Calculated properties

crystal	space group	case	theory	remark	result	experiment
Mn<sub>2</sub>NiS<sub>2</sub>Se	P3m1, #156	(11-20) biaxial strain, ε = -2%	PET-OMat-S (machine-learned potential)	-	strain energy per atom 5.774 meV/atom; avg. in-plane stress (+ = tension) -3.079 GPa	-
InCu7O4	C2/m	-	r2SCAN meta-GGA	-	enthalpy of formation -0.5 eV atom⁻¹	-
CrBiMoSb<sub>3</sub>	Pm, #6	+1.2% uniaxial strain parallel to [100]	PW91	doubtful	strain energy per atom 0.990 meV/atom; σ (uniaxial, tension positive) 1.065 GPa	-
WMoIr3Al7	P312	-	MACE-MPA-0 (machine-learned potential)	-	lowest optical phonon frequency at Γ (imaginary shown as negative) 44.82 1/cm	-
LiAsF<sub>4</sub>	C2/m, #12	-	PBE+D3(BJ)	doubtful	electron band mass 1.27 mₑ	-
Ba2ZrTiO6	P4/mmm	-2.4% biaxial strain in the (100) plane, other dimensions held	PET-OMat-S (machine-learned potential)	-	strain energy per atom 20.09 meV/atom; avg. in-plane stress (+ = tension) -10.05 GPa	-
ordered In<sub>0.5</sub>Ga<sub>0.5</sub>As	R-3m, #166	(0001) biaxial strain, ε = +1.6%	PET-OMat-S (machine-learned potential)	-	strain energy per atom 2.494 meV/atom; avg. in-plane stress (+ = tension) 1.279 GPa	-
Pt<sub>2</sub>NI	P-4m2, #115	-	DFT (PBEsol)	-	elastic stiffness constant C<sub>44</sub> -2.23 GPa	-
rutile-type WO<sub>2</sub>	-	under biaxial strain of +1.6% in the (001) plane, other dimensions fixed	DFT (PBEsol)	-	avg. NN distance r<sub>NN</sub> 1.999 angstrom; minimum first-shell distance around O 1.999 angstrom; distance from O to its farthest first-shell neighbor 2.062 angstrom	-
YHg	Pm-3m	+2% biaxial strain in the (001) plane	rSCAN	-	average DOS within approximately ±0.2 eV of the Fermi level 0.802 states/eV per atom; ⟨v<sub>F</sub>⟩ 4.539 10⁵ m/s; strain energy per atom 5.824 meV/atom; avg. in-plane stress (+ = tension) 1.816 GPa	-
beta-GaSe	-	-	PBE+D3(BJ)	-	elastic stiffness constant C<sub>33</sub> 37.40 GPa; elastic stiffness constant C<sub>44</sub> 8.99 GPa; VRH Poisson's ratio 0.247	-
ordered Mg<sub>0.5</sub>Zn<sub>0.5</sub>Li<sub>3</sub>	P4/mmm, #123	-	DFT (PBEsol)	-	average DOS within approximately ±0.2 eV of the Fermi level 0.458 states/eV per atom	-
AsGaSe<sub>2</sub>Te	R3m, #160	-	DFT-LDA	-	DOS at the Fermi level 0.088 states/eV per atom	-
MgZn<sub>3</sub>Fe<sub>8</sub>O<sub>16</sub>	P-4m2, #115	-	PBE+U	-	magnetic moment per atom 0.0 μB/atom	-
CaSrSn<sub>2</sub>O<sub>6</sub>	I-42m, #121	-	HSE06@PBE	-	calculated lowest direct bandgap 3.287 eV	-
Hf<sub>2</sub>CS<sub>2</sub>	I4/mmm, #139	-	DFT-LDA	-	average DOS within approximately ±0.2 eV of the Fermi level 0.137 states/eV per atom	-
Sr2TiNbO6	I4/m	-	DFT (PBE)	-	calculated density 5.348 g/cm3; avg. NN distance r<sub>NN</sub> 2.139 angstrom; unit-cell edge length a 5.646 angstrom; c 8.026 angstrom; average distance from the Nb site to its 6 nearest neighbors 2.015 angstrom	-
Al<sub>3</sub>AsSb<sub>2</sub>	P3m1, #156	(11-20) biaxial strain, ε = +3%	PBE0	-	calculated lowest direct bandgap 1.273 eV	-
AlB<sub>2</sub>N<sub>2</sub>P	Cm, #8	-	HSE06@PBE	-	calculated lowest direct bandgap 2.921 eV	-
AlB<sub>5</sub>N<sub>3</sub>P<sub>3</sub>	Cm, #8	-	PBE+D3(BJ)	-	V/N 12 Å^3/atom	-
tetragonal BiOCl	-	-	GW (G0W0 from PBE)	-	calculated E<sub>gap</sub> 3.6 eV	band gap 3.46 eV (298 K, indirect, optical absorption)
Ga<sub>5</sub>AlN<sub>4</sub>P<sub>2</sub>	P3m1, #156	(0001) biaxial strain, ε = -4.5%	DFT (PBE)	-	strain along the (0001) plane normal 2.585 %	-
LiGaS<sub>2</sub>	R-3m, #166	-	SCAN	-	calculated E<sub>gap</sub> 1.6 eV	LiGaS2 (Pna21): band gap 4.15 eV
W<sub>2</sub>Ta<sub>2</sub>S<sub>3</sub>Se<sub>5</sub>	P3m1, #156	-	HSE06 hybrid DFT	-	calculated E<sub>gap</sub> 0.0 eV	-